Calculated properties

## (101) face of α-cristobalite (SiO2) bearing 4.9 single silanols (≡Si–OH) per square nanometre, reaction O-H* + BF3 → O-BF2* + HF (first ligand exchange), lateral cell size 1.63 nm²
transition-state theory on r2SCAN+rVV10 results
remark: this method missed its lab check on barriers
log10 of the reaction rate per free site (s⁻¹) from the gas phase at 1 Torr and 100 °C: 1.2
log10 of the reaction rate per free site (s⁻¹) from the gas phase at 1 Torr and 200 °C: 1.0
log10 of the reaction rate per free site (s⁻¹) from the gas phase at 1 Torr and 300 °C: 0.9
log10 of the reaction rate per free site (s⁻¹) from the gas phase at 1 Torr and 400 °C: 0.8
log10(k/s⁻¹) from the adsorbed state at 100 °C: 4.3
log10(k/s⁻¹) from the adsorbed state at 200 °C: 5.9